| Formula | Symmetry | Theory | Remark | ΔHf [eV atom⁻¹] |
|---|---|---|---|---|
| CdKSb | P6₃/mmc | WC | doubtful: it includes the strain energy of another functional's geometry | -0.36 |